First-principles data

GGA-PBEsol predicts that aluminium titanate (space group Pnnm, no. 58) (at 5 GPa) (remark: doubtful) has a hole effective mass (harmonic mean over directions) of 3.430 m_e.
r²SCAN gives silver tetracyanoborate (space group P-43m, no. 215) (under uniaxial strain of +1.6% in the [001] direction) (remark: doubtful) a hole effective mass (harmonic mean over directions) of 4.487 m_e.